rev-vdW-DF2 gives atomic I adsorbed on Al-terminated RuAl(100) precovered with 13.0 O per nm² (1.07 nm² cell) (remark: this method missed its lab check on clean surfaces; the surface itself rearranges; the layer rearranges into a lower form than its reference; the layer has a lower arrangement that the search missed; may include a further rebuilding of the surface) an E_ad (negative = bound) of -2.49 eV.
transition-state theory on r²SCAN+rVV10 gives the reaction Si-O + H2 → Si-H + H-O of one molecule with one Si-O bond in amorphous Hf2Si2O5N2 (at one 1.61 Å bond picked for a low transition state, with the attacked Si bonded to 3 O and 1 N, and the leaving O to 1 Si and 1 Hf at an angle of 97° to the bond) (remark: not checked against measurements; a learned potential made the glass; other bonds change too; may be several orders of magnitude too high; the search is unsure in glasses with a metal; includes the molecule's move from another atom, where it may react more easily; the attacked bond doesn't fully break; a higher saddle may lie on the way; no tunnelling or back reaction) a log₁₀ of the elementary-step rate constant in s⁻¹ once the molecule has reached the bond, at 25 °C of 0.9.
HSE06 predicts that a ruthenium interstitial defect in C-type Sc2O3 (remark: a lower state may be missing; this method missed its lab check on levels) has a no-phonon line energy for hole trapping by the defect in charge state +1 of 4.05 eV, a relaxation energy for hole capture in charge state +1 of 1.42 eV, an average vibrational quantum for hole capture by a center of charge +1 of 66 meV, a S (Huang–Rhys, lower bound) for h⁺ capture at q = +1 of 21.6, a classical activation energy for non-radiative capture of a hole by the defect with charge +1 of 1.22 eV and a free-to-bound emission peak (radiative hole capture, initial q = +1) of 2.63 eV.
rev-vdW-DF2 predicts that sulfur interstitial in the subsurface region of Pd(111) (1.7 S nm⁻², minimum-energy subsurface site no deeper than 2.15 Å) (remark: a host atom moved far off its site) has a frozen-host frequency of the lowest-lying of the three vibrational modes of the sulfur atom of 246 cm^-1, a vibrational wavenumber of S in the frozen host (intermediate mode of three) of 284 cm^-1 and a wavenumber ν̃ of the highest of three localised sulfur vibrations in a static lattice of 383 cm^-1.
r2SCAN gives an O atom (bonded to 1 In and 2 Ga; 2.89 Å from the defect) at an O vacancy holding one H (charge -1; as H on metal; the missing O was bonded to 1 In, 1 Ga and 1 Zn; nearest metals Zn at 1.7 Å, In at 2.0 Å, Ga at 2.6 Å, Ga at 3.4 Å and Ga at 3.6 Å) in amorphous InGaZnO4 generated with a cooling rate of 3 K/ps (remark: such values missed their lab check; a learned potential made the glass; metals trap two of the electrons, and in HSE06 such forms are almost never as stable as charge +1) a ¹⁷O NMR quadrupolar coupling parameter C_Q of 5.93 MHz and an EFG tensor asymmetry of 0.69.
DD-RSH-CAM predicts that Ca on Zr's site in HfZrO4 (space group Cmmm) has a trap level E_t − E_v (2+/+) of 0.86 eV, a trap depth E_c − E_t (2+/+) of 5.66 eV, a trap level E_t − E_v (+/-) of 1.36 eV, a trap depth E_c − E_t (+/-) of 5.16 eV, a trap level E_t − E_v (-/2-) of 1.64 eV and a trap depth E_c − E_t (-/2-) of 4.88 eV.
r2SCAN predicts that an In atom (bonded to 5 O; 2.83 Å from the defect) at interstitial H (charge -1; as a hydroxyl; nearest metals In at 2.6 Å, In at 2.7 Å, In at 2.8 Å, Zn at 3.2 Å and In at 3.2 Å) in a-InGaZnO (In:Ga:Zn = 4:1:1) (remark: not checked against measurements; a learned potential made the glass; it may ionize in a larger cell; metals trap two of the electrons, and in HSE06 such forms are almost never as stable as charge +1; without the cell's charged background, about 0.2 eV higher per unit of positive charge; with the core hole its sign may differ) has an initial-state In 1s core-level shift (CLS) from the mean In binding energy in the defect-free film of 0.34 eV and an In 1s binding energy shift without final-state effects, relative to the same atom in the absence of the defect of -0.06 eV.
HSE06 gives P on Si's site next to a vacancy of Si in alpha-quartz SiO2 (space group P3221) (net spin 1 μB at charge 0 and 0 μB at charge -1, in a metastable form at charge -1) (remark: one vibration describes it poorly; such barriers missed their lab check, and real ones can be far lower) a hole capture barrier E_b (classical, CCD, initial charge state q = -1) of 1.91 eV and a nonradiative hole capture barrier in the Marcus approximation, charge state -1 before capture of 0.54 eV.
ωB97M-V//r²SCAN+rVV10 predicts that the reaction Pb(acac)* + F* + Sn(acac)2(g) → Pb(acac)2* + SnF(acac)(g) at a top Pb atom (originally bonded to 7 F) on β-phase PbF2(111) (surface unit cell of 1.35 nm²) (remark: not checked against measurements; a state may be metastable; may include a rearrangement of the surface) has a ligand-uptake reaction energy of 0.00 eV.
optB88-vdW//rev-vdW-DF2 gives the reaction Ni(CH2CHCH2)(Cp)* → Ni(CH2CCH2)(Cp)* + H* on Ni-terminated δ-Ni2Si(100) (axes b < a < c) precovered with 1.9 CH2CHCH2 per nm² (1.05 nm² surface supercell) (remark: the same calculation in rev-vdW-DF2 missed its lab check on clean surfaces' barriers; the layer rearranges into a higher form than its reference, and a lower one may exist; close to its periodic image, so may depend on the cell's size; DFT didn't follow the whole path; it binds differently on the clean surface) a difference in gas-referenced transition-state energy between the covered and clean surfaces (covered − clean) of 0.76 eV.
r²SCAN on HSE06 geometries predicts that scandium substituting for hafnium complexed with a lithium interstitial defect in monoclinic HfO2 (charge +1, spin 1/2, about C1 symmetry, nucleus: O with 3 Hf at 2.03 to 2.18 Å, 2.79 Å from the atom with the most spin) has a site spin magnetisation (Voronoi-cell integration) of 0.050 electrons.
LDA predicts that wurtzite ZnO with Be on 8.33% of the cation sites ((0001) film at +3% biaxial strain, one quasi-random Zn44Be4O48 cell) (remark: the same calculation in r2SCAN+rVV10 missed its lab check) has an ε_∞,⊥ of 4.75 and an ε_∞,∥ of 4.74.
r2SCAN gives Zn interstitial at the perfect screw (0°) dislocation in Si (space group Fd-3m, no. 227) (Burgers vector 1/2⟨110⟩, line along ⟨110⟩, core structure: glide set, reconstructed with a double period, one defect per 15.4 Å of line) (remark: not checked against measurements) a charge transition level ε(+2/+1) in the bulk, relative to the VBM of 0.03 eV and a charge transition level ε(+1/0) in the bulk, relative to the VBM of 0.40 eV.
CCSD(T)//ωB97X-D3(BJ) gives the gas-phase ion-pair formation e⁻ + YCl3(SMe2) → YCl2(SMe2)⁺ + Cl⁻ + e⁻ (remark: not checked against measurements) an E_th (thermochemical, 0 K) of 7.65 eV.
r²SCAN-D4/SMD//B3LYP-D4 gives F⁻-induced Si–O bond scission in the SiO2 model cluster Si(OSiH3)2F-OSiH3 in water (plus 3 explicit H2O, etchant conc. 1 M, proceeding associatively) (remark: this method missed its lab check; no saddle was found, so a constrained structure stands in for it) a free energy of the second transition state (Si–O bond breaking) relative to the isolated reactants at 25 °C of 64.2 kJ/mol.
r2SCAN predicts that an O atom (bonded to 4 Zn; 2.69 Å from the defect) at interstitial H (charge +1; as a hydroxyl; nearest metals Zn at 2.4 Å, Zn at 2.5 Å, Zn at 2.5 Å, Zn at 2.6 Å and Zn at 2.6 Å) in amorphous ternary oxide containing indium and zinc in a mole ratio of 1 to 5 (remark: such values missed their lab check; a learned potential made the glass; includes a lasting rearrangement of the glass) has a ¹⁷O NMR quadrupolar coupling parameter C_Q of -1.56 MHz and an EFG tensor asymmetry of 0.46.
rev-vdW-DF2 gives cyclo[CH(SiI)CHCHCHCH](ads) on CoSi2(110), Co/Si-terminated a net charge of the adsorbed species by Bader analysis of -1.05 e, a ΔΦ_ads at an area of 1.21 nm² per adsorbate of -0.40 eV and a largest harmonic frequency of the adsorbed species of 3092 cm^-1.
RPBE gives a regular Hf-O bond near the interface of monoclinic HfO2(001) on amorphous SiO2 (0.3 Å into the monoclinic HfO2 from interface 1, total charge 0, reaction: Hf-O + H2S → Hf-SH + H-O) (remark: one path at one site in one model; not checked against measurements) a formation energy of the initial state from the neutral site and gas-phase H2S of 1.41 eV, a transition-state energy relative to the isolated neutral site and gas-phase H2S of 1.96 eV and a final-state energy relative to the isolated neutral site and gas-phase H2S of 1.52 eV.
r2SCAN gives an O atom (bonded to 3 In; 4.00 Å from the defect) at interstitial H (charge -1; as H on metal; nearest metals Ga at 1.7 Å, In at 1.9 Å, Ga at 3.1 Å, Ga at 3.2 Å and In at 3.2 Å) in amorphous ternary oxide containing indium and gallium in a mole ratio of 1 to 2 (remark: not checked against measurements; a learned potential made the glass; usually not the lowest form at this charge; includes a lasting rearrangement of the glass; without the cell's charged background, about 0.2 eV higher per unit of positive charge; with the core hole its sign may differ) an initial-state O 1s core-level shift (CLS) from the mean O binding energy in the defect-free film of -0.50 eV and an O 1s binding energy shift without final-state effects, relative to the same atom in the absence of the defect of -0.17 eV.
LAK on r²SCAN+rVV10 geometries gives γ-InSe (R3m) with 3.12 at.% of the Se sublattice occupied by As (5.3×10^20 cm^-3) (bulk layered crystal, periodic neutral dopants, site beside 3 In (lower half of its layer, along z), undoped r2SCAN+rVV10 lattice, site symmetry 3m, no SOC) (remark: the same calculation in HSE06 missed its lab check; another form is close in energy, and other methods may prefer it) a theoretical E_g(charged) − E_g(neutral) for the undoped host with as many holes in jellium of 0.011 eV, a shift of the absorption edge to higher energy in the dopant-free host with the same number of holes in jellium of 0.608 eV, a m*_opt (undoped host + jellium, same hole concentration) of 0.562 m₀ and an unscreened plasmon energy of the undoped host at matched hole density in a homogeneous neutralizing background of 1.14 eV.
HSE06//r²SCAN+rVV10 predicts that the reaction OH(surface) + HBr(g) → Br(surface) + H2O(g) on rearranged hydroxyl-terminated (OH) hexagonal La2O3(0001) slab in which Br atoms replace 5.0 OH groups per nm² (surface unit cell of 1.20 nm²) (remark: not checked against measurements; a rebuilt layer, which a real surface needn't reach) has an avg. reaction energy, zero to current coverage of -0.97 eV and a mean differential reaction energy over the coverage step from 2.5 per nm² to this coverage of -0.67 eV.
PBEsol on HSE06 geometries gives Mg on Al's site next to interstitial H in wurtzite AlN (space group P63mc) (charge +1, spin 1/2, about Cs symmetry, nucleus: Al with 4 N at 1.89 Å, 2.9 Å from the atom with the most spin) (remark: rough, as it's sensitive to the k-mesh; the isotropic part lacks core polarization) an isotropic component of the aluminum-27 hyperfine interaction of 2.32 MHz and a b(²⁷Al) = (A_∥ − A_iso)/2 of 0.28 MHz.
HSE06 gives a near-interface Si_C defect in Al2O3/4H-SiC(0001) (C face ((000-1)) of 4H-SiC in contact with Al2O3, interface 2, 0.5 Å in on the 4H-SiC side, 1 O + 3 Si neighbours bonded) (remark: one site in one model; not converged with the cell's size; this method missed its lab check) a +1/0 trap level above the valence band edge of amorphous Al2O3 of 2.99 eV and a trap depth below the conduction band of amorphous Al2O3, +1/0 transition of 2.44 eV.
RPBE on r²SCAN geometries gives rhodium diffusion by exchange with a vacancy in NbSi2 (space group P6_222, no. 180) (on the Nb sublattice, in a pair with one Nb vacancy) (remark: not checked against measurements) a vacancy–solute binding energy, positive for attraction of 0.30 eV.